* rhombohedral GaTi2C in R-3m, no. 166, neutral C self-interstitial (C_i), 64-atom cell, from the pure elements: DFT (LDA) (remark: doubtful: it includes the strain energy of another functional's geometry) formation energy E_f 1.31 eV
* SnHgS2 in P-3m1, (11-20) surface, 10.9 Å film: r²SCAN+D3(BJ)-ATM computed band-gap energy 0.00 eV
* cubic Cs2PoI6 in Fm-3m, no. 225, (111) surface plane, 6.8 Å film: LAK (remark: doubtful: it includes the strain energy of another functional's geometry) specific surface energy 0.09 J m⁻²
* Rh2Pt in I4/mmm: DFT-PBEsol mean atomic volume 14.0 Å³/atom
* Sc2NiAs in Amm2: r²SCAN+rVV10 computed band-gap energy 0.00 eV
* tetragonal BiIn in P4/nmm, no. 129, (101) surface plane, 6.9 Å film: DFT-HSE06 computed band-gap energy 0.00 eV
* InPt2Sc, film with its surfaces parallel to the (110) planes, about 9 Å thick, with Ga for the outermost In: DFT-PBEsol work function φ 4.18 eV
* cubic CoMoNb2 in Fm-3m, no. 225, (110) surface plane, 4.4 Å film: HISS net spin moment 0.44 μ_B/atom
* monoclinic AlAsSe3 in C2/m, no. 12, Te at the Se position (Te_Se) (next to 2 Al and 1 As), 1 in 18: HSE06+D3(BJ) computed largest energy gap near the Fermi level 1.275 eV, computed E_gap (HOMO-LUMO) 1.275 eV
* rhombohedral AlGa4As4Sb in R3m, no. 160, (11-20) surface plane, 4.1 Å film: DFT-HSE06 specific surface energy 0.49 J m⁻²
* cubic Mg6Sb2N in Fm-3m, no. 225: DFT-r2SCAN electronic density of states near the Fermi level (within about 0.4 eV) 0.420 states/eV per atom
* rhombohedral In3MgCa4 in R-3m, no. 166, Sn at the In position (Sn_In) (14-fold site), 1 in 12: DFT-r2SCAN substitution energy E_sub -0.42 eV
* tetragonal PdMoTi2 in P4/mmm, no. 123, Hf at the Mo position (Hf_Mo), 1 in 8: DFT-r2SCAN substitution energy E_sub 0.80 eV
* rhombohedral AlZnBa2 in R3m, no. 160: DFT-HSE06 electronic density of states near the Fermi level (within about 0.4 eV) 0.866 states/eV per atom
* YWN2 in Pnma, (001) surface, 15.6 Å film: HISS work function φ 4.22 eV
* triclinic SnCd2GeP3As in P1, no. 1: PET-OMat-S+D3(BJ) (machine-learned potential) Voigt–Reuss–Hill shear modulus 30.21 GPa, VRH-averaged elastic modulus E 78.18 GPa, max. Γ phonon freq. (computed cell) 361.8 cm^-1, mixing enthalpy with respect to C2 Cd2Ge2P3As and C2 Cd2Sn2P3As 1.342 meV per atom, polycrystalline Poisson's ratio ν (Hill average) 0.294, polycrystalline longitudinal sound velocity 4.567 km/s
* trigonal Ta2Ba3NaO9 in P-3m1, no. 164, neutral Na-on-Ba antisite defect (Na_Ba) (site 1 of 2), 30-atom cell: DFT-PBEsol electronic density of states near the Fermi level (within about 0.4 eV) 0.693 states/eV per atom
* tetragonal In5AgAu3 in I-4m2, no. 119, (100) surface plane, 9.2 Å film: DFT-PBEsol specific surface energy 0.73 J m⁻²
* hexagonal Co3Mo4 in P6/mmm, no. 191: DFT-HSE06 electronic density of states near the Fermi level (within about 0.4 eV) 0.620 states/eV per atom
* 1T-NbSe2, Y at the Nb position (Y_Nb), 1 in 9: optB86b-vdW electronic density of states near the Fermi level (within about 0.4 eV) 0.548 states/eV per atom
* CsCl-type RuV, Mn at the vanadium position (Mn_V), 25% Mn: PBEsol+DMFT largest long-lived d-shell local moment in the paramagnetic state 3.432 μB, maximum short-time (τ = 0) d-shell moment 3.636 μB
* tetragonal ZnMgS2 in I-42d, no. 122: evGW0@r²SCAN computed largest energy gap near the Fermi level 4.385 eV, computed E_gap (HOMO-LUMO) 4.385 eV
* Mg2Au2Ag in P4/mbm: PBEsol+D3(BJ) electronic density of states near the Fermi level (within about 0.2 eV) 0.309 states/eV per atom
* monoclinic Al2CuTi in Cm, no. 8, W at the Ti position (W_Ti), 1 in 9: DFT-r2SCAN cell parameter a 4.838 Å, unit-cell edge length b 2.796 Å, lattice parameter c 8.989 Å, avg. dopant–NN distance (12 neighbors) 2.756 Å, lattice volume change on a per-atom basis -0.275 %
* monoclinic NbVSr2O6 in C2/m, no. 12: DFT-PBEsol electronic density of states near the Fermi level (within about 0.4 eV) 0.343 states/eV per atom, spin polarization near the Fermi level 39.60 %, largest local magnetic moment (spin contribution) 0.742 μB
* monoclinic NiCo2TiSi2 in P21/m, no. 11: TASK electronic density of states near the Fermi level (within about 0.4 eV) 0.576 states/eV per atom
* Co2ZnSi in P4/mmm, (110) surface, 3.8 Å film: DFT-r2SCAN electronic density of states near the Fermi level (within about 0.2 eV) 1.180 states/eV per atom
* monoclinic ZnHg2Cd3SbSe5 in Cm, no. 8, far pair: DFT-PBEsol E_int of the pair (< 0 for attraction) 0.006 eV
* monoclinic ZnAs2 in P21/c, no. 14: DFT-HSE06 computed largest energy gap near the Fermi level 0.964 eV, computed E_gap (HOMO-LUMO) 0.964 eV; vs expt.: band gap = 0.9 eV (298 K)
* cubic CrNaK2H6 in Fm-3m, no. 225, neutral Cr self-interstitial (Cr_i), 30-atom cell: TASK largest local magnetic moment (spin contribution) 4.323 μB
* triclinic Cr3Se4 in P-1, no. 2: r²SCAN+rVV10 electronic density of states near the Fermi level (within about 0.4 eV) 0.258 states/eV per atom, largest local magnetic moment (spin contribution) 3.333 μB; vs expt.: Cr3Se4 (C2/m): ordered moment = 4 μB (for Cr, 4.2 K, Cr I site)
* rock salt InTe, Pb at the In position (Pb_In), 1 in 16: HISS electronic density of states near the Fermi level (within about 0.4 eV) 0.376 states/eV per atom